| Compound | Case | Functional | Remark | ⁶⁷Zn quadrupole coupling constant (C_Q) [MHz] |
|---|---|---|---|---|
| amorphous InGaZnO4 | Zn atom (bonded to 4 O; to 5 O without the defect; 2.58 Å from the defect) at an O vacancy (charge +2; the missing O was bonded to 1 In and 3 Zn; nearest metals Zn at 2.0 Å, Zn at 2.1 Å, In at 2.3 Å, Zn at 2.6 Å and In at 3.2 Å) | HSE06 on r2SCAN geometries | such values missed their lab check; a learned potential made the glass | -15.7 |